Computed values

| compound | space group | method | remark | formation energy per atom [eV atom⁻¹] |
|---|---|---|---|---|
| Sc2V2AsP3O16 | #8 | DFT-PBEsol | - | -2.44 |
| HfZrAsP | #164 | DFT-PBEsol | - | -1.34 |
| Sr2Ag | #12 | PET-OMAD-S (machine-learned potential) | - | -0.18 |
| SrPdSb | #109 | hybrid DFT (HSE06) | doubtful: it includes the strain energy of another functional's geometry | -1.06 |
| BaSrIr2O6 | P3m1 | BEEF-vdW | - | -1.65 |
| V12Co3Pd | #202 | DFT-PBEsol | - | -0.20 |
| InGa4P4As | R3m | SG4 | doubtful: it includes the strain energy of another functional's geometry | -0.28 |
| Co3Ru3Ge2Si | P-62m | optB88-vdW | doubtful: it includes the strain energy of another functional's geometry | -0.06 |
| LaY5PSb5 | #8 | DFT (r2SCAN) | - | -1.47 |
| Ti2HgCl4 | #12 | BEEF-vdW | doubtful: it relaxed to a cell whose proportions differ from the given one's by over 8% | -1.35 |
| Pb7Ga2 | #162 | vdW-DF-cx | doubtful: it includes the strain energy of another functional's geometry | 0.04 |
| YTi2Ga2 | #139 | DFT (r2SCAN) | - | -0.53 |